According to r2SCAN meta-GGA, a neutral vacant Sn site (site 3 of 3) in Ba2RhIr3Sn4 (P-4m2, no. 115) (pure-element reservoirs, 30-atom supercell) has an E_form of 3.1 eV.
According to r²SCAN+SOC, a neutral Ge-on-Zn antisite in SrMgZnGe2 (I-4m2) (25-atom cell, from the pure elements) (remark: doubtful: it includes the strain energy of another functional's geometry) has an E_form of 1.0 eV.
According to HSE06 hybrid DFT, a neutral Ba vacancy (14-fold site) in Ba6Ag5Ga (C2/m) (24-atom cell, from the pure elements) (remark: doubtful: it includes the strain energy of another functional's geometry) has an E_form of 0.8 eV.
According to HSE06 hybrid DFT, a neutral vacant Se site (5-fold site) in MgY3Sc3Se8 (R-3m, no. 166) (pure-element reservoirs, 30-atom supercell) (remark: doubtful: it includes the strain energy of another functional's geometry) has an E_form of 4.4 eV.
According to PET-OMAD-S (machine-learned potential), a neutral vacant Hf site in MgHf4N5 (I4/m, no. 87) (pure-element reservoirs, 30-atom supercell) has an E_form of 3.1 eV.
According to r2SCAN meta-GGA, a neutral vacant P site in CoPTe (Pmn21, no. 31) (pure-element reservoirs, 24-atom supercell) has an E_form of 2.3 eV.
According to DFT-LDA, a neutral vacant Cd site (next to 1 S and 3 Se) in MgCdSSe (Pm, no. 6) (pure-element reservoirs, 32-atom supercell) (remark: doubtful: it includes the strain energy of another functional's geometry) has an E_form of 3.7 eV.
At the r²SCAN+D4 level, a neutral B interstitial in Ga3Al4BN8 (Cm) (48-atom cell, from the pure elements) (remark: doubtful: it includes the strain energy of another functional's geometry) shows an E_form of 3.7 eV.
According to DFT (PBEsol), a neutral O interstitial in LaAg2O4 (I41/a, no. 88) (pure-element reservoirs, 28-atom supercell) has an E_form of 3.3 eV.
At the DFT (PBEsol) level, a neutral Mg interstitial in BaMgAg (I4/mmm, no. 139) (pure-element reservoirs, 30-atom supercell) shows an E_form of 1.1 eV.
According to r2SCAN meta-GGA, a neutral vacant Mg site in MgCuSi (P31m, no. 157) (pure-element reservoirs, 27-atom supercell) has an E_form of 1.5 eV.
At the PET-OMat-S (machine-learned potential) level, a neutral Mo vacancy (next to 6 Te) in WMo3S4Te4 (P-6m2) (48-atom cell, from the pure elements) (remark: doubtful: it includes the strain energy of another functional's geometry) shows an E_form of 2.3 eV.
According to HSE06 hybrid DFT, a neutral Tl-on-Y antisite in YScTl2Te4 (P2/m) (32-atom cell, from the pure elements) (remark: doubtful: it includes the strain energy of another functional's geometry) has an E_form of 4.7 eV.
According to HSE06 hybrid DFT, a neutral vacant Co site in NbRhCo4 (F-43m, no. 216) (pure-element reservoirs, 24-atom supercell) (remark: doubtful: it includes the strain energy of another functional's geometry) has an E_form of 0.4 eV.
At the r2SCAN meta-GGA level, neutral Pt on the La site (next to 7 Pt) in La4Pt3Au (Pmm2, no. 25) (pure-element reservoirs, 32-atom supercell) (remark: doubtful) shows an E_form of 2.0 eV.
According to PET-MAD-S 1.6+D3(BJ) (machine-learned potential), neutral As on the Hg site (site 3 of 4) in CdHg4As2I4 (P21, no. 4) (pure-element reservoirs, 44-atom supercell) has an E_form of 1.3 eV.
At the DFT-LDA level, a neutral vacant Ge site (site 2 of 2) in SnGe3Se8 (C2, no. 5) (pure-element reservoirs, 36-atom supercell) (remark: doubtful: it includes the strain energy of another functional's geometry) shows an E_form of 2.2 eV.
According to r²SCAN+rVV10, neutral Sc on the Cu site in Sc3NiCu2 (Cmmm, no. 65) (pure-element reservoirs, 24-atom supercell) has an E_form of 1.7 eV.
According to HSE06 hybrid DFT, neutral Cd on the Zn site in Cd3ZnSe2Te2 (Pmm2, no. 25) (pure-element reservoirs, 32-atom supercell) has an E_form of 0.0 eV.
At the vdW-DF level, a neutral vacant Al site (site 4 of 7) in Ti4NbAl11 (P4mm, no. 99) (pure-element reservoirs, 64-atom supercell) (remark: doubtful: it includes the strain energy of another functional's geometry) shows an E_form of 2.0 eV.
At the SevenNet-l3i5 (machine-learned potential) level, a neutral K vacancy (site 1 of 2) in K2TaNbO6 (Cm) (30-atom cell, from the pure elements) shows an E_form of 4.0 eV.
According to HSE06 hybrid DFT, a neutral Cd-on-Hg antisite (site 2 of 4) in CdHg4S2Se3 (Imm2) (30-atom cell, from the pure elements) (remark: doubtful: it includes the strain energy of another functional's geometry) has an E_form of -1.1 eV.
At the PET-MAD-S 1.6 (machine-learned potential) level, a neutral vacant Ga site (site 1 of 4) in Ga7Al3 (P-1, no. 2) (30-atom simulation cell, Ga-rich chemical potentials) shows an E_form of -0.2 eV.
According to r2SCAN meta-GGA, a neutral vacant Mg site in MgGa2Al2 (I4/mmm, no. 139) (pure-element reservoirs, 45-atom supercell) has an E_form of 0.5 eV.